DFT results

When monoclinic TeSe2 [C2] is calculated with rev-vdW-DF2, the volumetric mass density is 5.75 g/cc and the E_compound − E_competing phases is -9 meV per atom. When rhombohedral Hf2Zr2C3O [R-3m] is calculated with r²SCAN, the volumetric mass density is 9.75 g/cc, the E_compound − E_competing phases is 34 meV per atom, the atomisation energy per atom is 7.75 eV per atom and the density of states at the Fermi level is 0.30 per eV per atom.